DFT results

the gas-phase reaction SiMe3(StBu) → SiMe3(SH) + Me2C=CH2 was studied in transition-state theory on CCSD(T)//PBE0-D3(BJ) (remark: not checked against measurements), where its lg(k∞/s⁻¹) at T = 200 °C equals -12.4, its lg(k∞/s⁻¹) at T = 300 °C equals -7.8 and its lg(k∞/s⁻¹) at T = 400 °C equals -4.5.
Within r²SCAN ΔSCF, a Hg atom occupying a Si lattice site in zinc blende Si₀.₅Ge₀.₅ (F4̄3m) (an ordered alloy, charge -2, atom: Ge with 3 Si at 2.37 Å and 1 Hg at 2.51 Å, 2.5 Å from the defect) (remark: such values missed their lab check; one k-point can split like atoms by about 0.3 eV) is found to have a Ge 2p binding energy shift with respect to the pristine bulk of -1.14 eV, an initial-state Ge 2p binding-energy shift with respect to the pristine crystal of -1.08 eV and a final-state relaxation contribution to the Ge 2p BE shift from the perfect-lattice value of -0.06 eV.
a free pair of neutral boron and silver atoms (lowest electronic state found, relative to the separated-atom limit) was studied in scalar-relativistic CCSD(T) (remark: not checked against measurements), where its interaction energy at a separation of 0.4 Å equals 922.3 eV, its interaction energy at a separation of 0.45 Å equals 672.5 eV, its interaction energy at a separation of 0.5 Å equals 504.0 eV, its interaction energy at a separation of 0.6 Å equals 295.9 eV, its interaction energy at a separation of 0.7 Å equals 170.6 eV and its interaction energy at a separation of 0.8 Å equals 98.13 eV.
the gas-phase dissociation Cu(allyl)2 → Cu(allyl) + allyl was studied in PBE0-D3(BJ)//ωB97X-D3(BJ) (remark: not checked against measurements), where its energy required to break the bond at T = 0 K equals 1.49 eV.
The reaction SiH3CH3(g) → SiH2CH3* + H* (dissociative adsorption) at the two atoms of one dimer (bare Si and bare Si) on clean silicon (001) 2×1 surface under an equibiaxial in-plane strain of +1.5% (surface cell area 2.44 nm²) was studied in transition-state theory on HSE06-D3(BJ)//r²SCAN+rVV10 (remark: r2SCAN+rVV10 missed its lab check on barriers), where its common logarithm of the rate constant in s⁻¹ for the adsorbed reactant to cross the barrier at 800 °C equals 10.9 and its common logarithm of the rate constant in s⁻¹ for the adsorbed reactant to cross the barrier at 1000 °C equals 11.1.
Within PBEsol (partly with r²SCAN force constants) + T-matrix and Boltzmann transport, a Cd atom occupying a Si lattice site in 3C-silicon carbide (charge state +1, 3 unpaired electrons, free-carrier scattering neglected, defect concentration 1 × 10²⁰ cm⁻³) (remark: the same calculation in r2SCAN missed its lab check on dopants that give free carriers; the defect's scattering is probably a little low; leaves out scattering by the defect's spin or reorientation; may not be converged in the phonon mesh; from a small supercell, whose images affect the defect strongly; sensitive to a small gap between the defect's levels) is found to have a κ_L (300 K, defect IFC perturbation only) of 249 W/m·K.
W on Rh's site at the 1/2⟨110⟩ edge dislocation in Rh (Fm-3m) (Burgers vector 1/2⟨110⟩, line along ⟨112⟩, glide plane (111), one defect per 9.3 Å of line) was studied in DFT (PBEsol), where its nearest-neighbor distance of W in the bulk equals 2.66 Å and its Löwdin partial charge of W in bulk material equals 0.28 e.
Within LAK on r²SCAN geometries, a Ga atom (neighbours O at 1.85, 1.88 and 1.89 Å; nearest metal Ga at 2.87 Å; 1.87 Å from the defect) with the most spin in its sphere at an O vacancy holding one H (charge 0; as H on metal; the missing O was bonded to 3 Ga; nearest metals Ga at 1.9 Å, Ga at 1.9 Å, Ga at 2.0 Å, Ga at 3.3 Å and Ga at 3.3 Å) in amorphous indium gallium zinc oxide with an atomic ratio of In:Ga:Zn = 1:3:2 (remark: a learned potential made the glass; it may ionize in a larger cell; this form is never the stable one in HSE06) is found to have a N_s↑ − N_s↓ in the atom's PAW sphere of 0.190 electrons, an atomic p spin population (PAW sphere) of 0.131 electrons and a d-orbital spin population in the atom's PAW sphere of -0.003 electrons.
Within LAK on r²SCAN geometries, an O atom (neighbours Ga at 1.90 Å (which has 4 O), Zn at 1.94 Å (4 O), Zn at 1.98 Å (3 O), Zn at 2.05 Å (3 O); 3.17 Å from the defect) at an O vacancy (charge 0; the missing O was bonded to 4 Zn; nearest metals Zn at 1.5 Å, Zn at 1.8 Å, Zn at 1.9 Å, Zn at 3.2 Å and Zn at 3.3 Å) in amorphous indium gallium zinc oxide with an atomic ratio of In:Ga:Zn = 1:1:4 (remark: such values missed their lab check; a learned potential made the glass; the sign means little, as η is near 1) is found to have a ¹⁷O QCC (C_Q) of -2.03 MHz and an electric field gradient asymmetry parameter of 0.96.
the gas-phase dissociation MgEt(OH) → Mg(OH) + C2H5 was studied in ωB97M-V//ωB97X-D3(BJ) (remark: not checked against measurements), where its energy required to break the bond at T = 0 K equals 2.51 eV.
Within rev-vdW-DF2, a MoS₂ monolayer on a polar CuInP₂S₆ monolayer (2×2 MoS₂ on the Cu side of a 1×1 polar layer strained to match, P toward MoS₂) (remark: not checked against measurements) is found to have an E_v vs. top-surface vacuum level of -6.168 eV and an E_C − E_vac,top of -4.859 eV.
the gas-phase reaction GeCl2 → GeCl + Cl was studied in a collision-limit estimate on PBE0-D3(BJ) (remark: not checked against measurements), where its log10 of an upper bound on the high-pressure rate constant in s⁻¹ at 200 °C equals -27.8, its log10 of an upper bound on the high-pressure rate constant in s⁻¹ at 300 °C equals -20.2 and its log10 of an upper bound on the high-pressure rate constant in s⁻¹ at 400 °C equals -14.8.
An oxygen–silicon divacancy in α-quartz silica (charge +1, spin 1/2, about C1 symmetry, nucleus: O with 1 O at 1.32 Å and 1 Si at 1.89 Å, 1.32 Å from the atom with the most spin) was studied in r²SCAN on HSE06 geometries (remark: this charge is never the stable one; in a test radical the isotropic part was over 25% off the all-electron value), where its a_iso(¹⁷O) equals -63.4 MHz and its uniaxial hyperfine constant b of the oxygen-17 nucleus (A∥ = a + 2b) equals -73.6 MHz.
Within rev-vdW-DF2, a single Pd-for-Al substitution 2.5 Å under the mixed Al–Sc termination of Al₃Sc(111) (remark: this method missed its lab check on pure metals) is found to have a substitution energy of Pd for Al relative to bulk Pd and bulk Al of -0.70 eV and a segregation energy E_seg with respect to the same type of site at a depth of 4.9 Å (negative if this site is favoured) of 0.19 eV.
a free-standing (101) slab of tetragonal (P42/nmc) HfO₂ with 8 cation layers (bare slab, Miller indices for a 3.6 × 3.6 × 5.2 Å cell) was studied in one-shot HSE06 on r²SCAN+rVV10 orbitals and geometries (remark: not checked against measurements; the k-mesh can miss a band edge), where its ionization energy averaged over both surfaces equals 7.90 eV, its E_ea averaged over the two sides equals 1.95 eV and its calculated E_g (counting any surface states) equals 5.95 eV.
Within RPBE//r²SCAN+rVV10, the reaction GaCH3(g) + H* → GaH(CH3)* (insertion in a surface bond) at a surface P atom on InP(001)-2×2:H (one hydrogen bonded to each dimer, in-plane cell area 1.39 nm²) (remark: not checked against measurements) is found to have an adsorption energy of the reactant before it reacts (negative values mean binding) of -0.03 eV and a reaction energy ΔE, separated reactants → product of -0.87 eV.